First-principles data

antisite iridium on the aluminum sublattice of IrAl at 4.4 Å depth from the Al/Ir-terminated (110) surface by rev-vdW-DF2 => height of Ir above the clean surface's top atoms -4.36 Å, displacement of Ir from the lattice site 0.04 Å, distance from Ir to the nearest Ir 2.61 Å, distance from Ir to the nearest Al 2.95 Å, Bader charge of Ir -0.28 e, largest displacement of a host atom 0.10 Å
Al/Co-terminated CoAl(110) with one Al atom 4.1 Å below the surface replaced by Ir by rev-vdW-DF2 => height of Ir above the clean surface's top atoms -4.07 Å, displacement of Ir from the lattice site 0.05 Å, distance from Ir to the nearest Co 2.48 Å, distance from Ir to the nearest Al 2.78 Å, Bader charge of Ir -1.21 e, largest displacement of a host atom 0.09 Å